First-principles data

tetragonal Cs2PuCl4 (I4/mmm, No. 139)
functional: r2SCAN+U
mean atomic volume: 39.2 Å3/atom

KBaOsO4 (I4mm)
functional: r2SCAN
mean atomic volume: 14.8 Å3/atom

rhombohedral RaCo2(AsO4)2 (R-3, No. 148)
functional: r2SCAN+U
mean atomic volume: 13.6 Å3/atom

HfTiPd2Cu2In2 (P-4m2)
functional: r2SCAN
mean atomic volume: 16.3 Å3/atom

monoclinic Ni3InSn5 (C2/m, No. 12)
functional: r2SCAN
mean atomic volume: 21.8 Å3/atom

triclinic Y6RuBr10 (P-1, No. 2)
functional: r2SCAN+rVV10
mean atomic volume: 30.7 Å3/atom

TbPdSn (Pnma)
functional: r2SCAN
mean atomic volume: 22.1 Å3/atom

orthorhombic Ag4Au8Ga (Pmm2, No. 25)
functional: r2SCAN
mean atomic volume: 18.4 Å3/atom

monoclinic Y2Nb4In3C3 (C2/c, No. 15)
functional: r2SCAN
mean atomic volume: 17.6 Å3/atom

tetragonal Nb5MoSn2 (P-4m2, No. 115)
functional: r2SCAN
mean atomic volume: 18.2 Å3/atom

monoclinic Ca2Cu3Ge2 (C2/m, No. 12)
functional: r2SCAN
mean atomic volume: 18.1 Å3/atom

monoclinic CsKWSe4 (P21/m, No. 11)
functional: r2SCAN+rVV10
mean atomic volume: 33.5 Å3/atom